{"compound": "NbNi2S3", "space_group": "P21/m", "method": "r2SCAN+rVV10", "CIE 1976 lightness": 68, "CIELAB a*": -1, "color parameter b*": 0.00, "CIELAB chroma C*": 1}
{"compound": "Rb₂KOsO₄", "space_group": "I4/mmm", "method": "r2SCAN meta-GGA", "electron effective mass m* [m₀]": 12.00}
{"compound": "Y₃Fe₂Ga₉", "space_group": "Immm", "method": "r2SCAN meta-GGA", "formation energy per atom [eV per atom]": -0.50}
{"compound": "K2AgCuCl5", "space_group": "Cmc21", "method": "r2SCAN+U+rVV10", "nearest-neighbour bond length d(Cu–Cl) [Å]": 2.24, "nearest-neighbour bond length d(Ag–Cl) [Å]": 2.61, "nearest-neighbour bond length d(K–Cl) [Å]": 3.03}